First-principles data

compound & space group & system & theory & remark & result \\
\hline
Ga$_3$Al$_2$N$_2$P$_3$ & I-4m2, No. 119 & neutral gallium-on-aluminum antisite, 50-atom cell & HSE06 & - & avg. 1NN radial relaxation around the defect (+ outward, − inward) 0.057 angstrom; largest displacement magnitude among host-lattice atoms 0.057 angstrom \\
Ge5Si7 & Pmm2 & - & SevenNet-0 (machine-learned potential) & - & G$_H$ 34.92 GPa; aggregate Young's modulus Y (VRH) 90.66 GPa; isotropic Poisson ratio (VRH) 0.298; empirically estimated Vickers hardness 5.273 GPa \\
(10-10)-oriented La$_3$CoGa$_3$Sn$_2$ surface & P-62m, No. 189 & 19.2 Å film & PBEsol & - & workfunction 3.21 eV \\
Cs$_2$BaSn$_2$Te$_4$ & C2/m, No. 12 & neutral vacant tin site, 27-atom cell & TPSSh & - & calculated largest energy gap near the Fermi level 1.177 eV; net spin magnetic moment per cell 0.000 Bohr magnetons; highest spin moment of any atom 0.003 Bohr magnetons \\
CaSb & P6$_3$/mmc, No. 194 & - & LDA & - & formation energy per atom -0.98 eV/atom \\
Cs$_2$BaCd$_2$S$_4$ & C2/m, No. 12 & - & PBEsol & - & cell volume per atom 31.1 Å3/atom \\
TiNb & - & (110)-cut slab, about 14 Å thick, with Zn for the outermost Nb & HSE06 & - & calculated band gap 0.00 eV \\
NbSn3S8 & - & sheet & rev-vdW-DF2 & - & workfunction 6.06 eV \\
SnGeSe4 & - & Sb substituting for Sn in a sheet, 16.7% Sb & r2SCAN & - & workfunction 5.50 eV \\
Mg$_5$Zn & R32, No. 155 & - & r2SCAN & - & lattice parameter a 5.345 angstrom; cell parameter along the c axis 15.11 angstrom; mass per unit volume 2.490 g/cm³; mean NN distance 3.066 angstrom; separation of the closest pair of atoms 3.052 angstrom \\
NbCoAl & Amm2, No. 38 & neutral cobalt-on-niobium antisite (next to 5 Al, 7 Co and 4 Nb), 36-atom cell & MGGAC & - & DOS near E$_F$ (about ±0.4 eV) 0.666 states/eV per atom; spin polarisation near the Fermi level -15.09 %; net spin magnetic moment per cell 20.9 Bohr magnetons; highest spin moment of any atom 1.766 Bohr magnetons \\
(100)-oriented Mg$_5$La$_2$Sc surface & I4/mmm, No. 139 & 5.0 Å film & PBEsol & doubtful: the cells may differ in a second way, such as a distortion that only some of them made, so their differences needn't come from the stated change & surface energy σ 0.86 J/m² \\